Simulation summary

When the (110) face of orthorhombic Co2FeO4 in Imma, no. 74 is calculated with r2SCAN+U, the adsorption energy of H on an anion is -1.70 eV.